First-principles data

compound & system & theory & remark & Maxwell-averaged electron ionisation rate coefficient ⟨σv⟩ at Te = 2 eV [m³/s] & Maxwell-averaged electron ionisation rate coefficient ⟨σv⟩ at Te = 3 eV [m³/s] & Maxwell-averaged electron ionisation rate coefficient ⟨σv⟩ at Te = 5 eV [m³/s] & Maxwell-averaged electron ionisation rate coefficient ⟨σv⟩ at Te = 10 eV [m³/s] \\
\hline
gaseous RhCp(CO) & name: carbonyl(cyclopentadienyl)rhodium & binary-encounter-Bethe (BEB) theory on G0W0 levels//ωB97X-D3(BJ) & not checked against measurements; a ground state's spin is unsure & 1.5e-15 & 8.2e-15 & 4e-14 & 1.7e-13 \\